Formula & Case & Theory & Remark & Result \\
\hline
non-crystalline In–Ga–Zn oxide with [In]:[Ga]:[Zn] = 1:4:1 & In atom (bonded to 5 O; 2.84 Å from the defect) at interstitial H (charge -1; as H on metal; nearest metals In at 1.8 Å, Ga at 2.2 Å, Ga at 2.5 Å, Ga at 2.7 Å and In at 2.8 Å) & DFT-r2SCAN & such values missed their lab check, which had only other elements; a learned potential made the glass; usually not the lowest form at this charge; includes a lasting rearrangement of the glass & ¹¹⁵In quadrupolar coupling constant C_Q -189 MHz; electric field gradient asymmetry parameter 0.34 \\
amorphous oxide of In and Ga in the atomic ratio 2:1 & In atom (bonded to 5 O at 2.07 to 2.20 Å), quenched, defect-free, sample ID 6 & HSE06 on r2SCAN geometries & such values missed their lab check, which had only other elements; a learned potential made the glass & ¹¹⁵In quadrupolar coupling constant C_Q 241 MHz \\